DFT results

Within SOGGA, Sn_Ge in Ca₃PdGa₃Ge₂ (space group P31m, No. 157) (substitution level 1/6) is found to have a density of states N(E) averaged over approximately E_F ± 0.4 eV of 0.343 states/eV per atom.
V_Bi⁰ in CaMn₂Bi₂ (space group P3̄m1, No. 164) (supercell of 30 atoms) was studied in PBEsol (remark: doubtful: the moment doesn't fit the electron count, so bands are partly filled on this k-mesh), where its net spin magnetisation per cell equals 0.628 μ_B and its largest on-site spin moment equals 4.023 μ_B.